Computed values

ScGeNbO6 (P42nm), Ti substituting for Nb, 1 in 4 by r²SCAN -> cell parameter a 4.643 Å, cell parameter along the c axis 9.112 Å, average of the 6 shortest interatomic distances from the doping site 1.975 Å, change in average atomic volume -0.674 %
IrPt2Al3 (Fmmm), Ge substituting for Al (next to 4 Al, 2 Ir and 6 Pt), 1 in 12 by r²SCAN -> cell parameter a 5.680 Å, length of lattice vector b 5.681 Å, cell parameter along the c axis 21.28 Å, average of the 12 shortest interatomic distances from the doping site 2.759 Å, change in average atomic volume 0.971 %
Al4 In2 N3 P3 (P1, triclinic), Zn_In (site 1 of 2), 1 out of 4 by r²SCAN -> cell parameter a 3.454 Å, length of lattice vector b 6.065 Å, cell parameter along the c axis 9.276 Å, average of the 4 shortest interatomic distances from the doping site 2.202 Å, change in average atomic volume -3.872 %
Ag6 La1 Sr2 (P6/mmm, hexagonal) by r²SCAN -> cell parameter a 8.268 Å, cell parameter along the c axis 3.945 Å, mass density 6.836 g/cm³, nearest-neighbor distance averaged over all atoms 2.960 Å, smallest interatomic separation 2.746 Å